Simulation summary

compound; system; theory; remark; O 1s XPS binding energy shift (initial-state approximation) referenced to the mean of all O sites in the defect-free film [eV]; ΔE_B(O 1s, initial state) with respect to the same site in the defect-free cell [eV]
a-InGaZnO4 cooled at a rate of 270 × 10¹² K/s; "O atom (bonded to 1 In, 1 Ga and 2 Zn; 2.39 Å from the defect) at interstitial H (charge -1; as H on metal; nearest metals Ga at 1.6 Å, Ga at 2.2 Å, In at 2.2 Å, Ga at 2.8 Å and Zn at 3.0 Å)"; r2SCAN; "not checked against measurements; a learned potential made the glass; usually not the lowest form at this charge; without the cell's charged background, about 0.2 eV higher per unit of positive charge; with the core hole its sign may differ"; 0.24; -0.10